formula & system & theory & remark & ⟨q$_{Bader}$⟩ of cations in cation layer 1 (surface layer = 1, average of both faces) [e] & ⟨q$_{Bader}$⟩ of cations in cation layer 2 (surface layer = 1, average of both faces) [e] & ⟨q$_{Bader}$⟩ of cations in cation layer 3 (surface layer = 1, average of both faces) [e] & ⟨q$_{Bader}$⟩ of cations in cation layer 4 (surface layer = 1, average of both faces) [e] & ⟨q$_{Bader}$⟩ of cations in cation layer 5 (surface layer = 1, average of both faces) [e] & ⟨q$_{Bader}$⟩ of cations in cation layer 6 (surface layer = 1, average of both faces) [e] \\
\hline
free-standing HfO$_2$ slab (parent phase: polar orthorhombic Pca21, orientation: (100), cation layers: 12) & polar axis c, bare & r²SCAN+rVV10 & not checked against measurements & 2.58 & 2.65 & 2.66 & 2.66 & 2.66 & 2.66 \\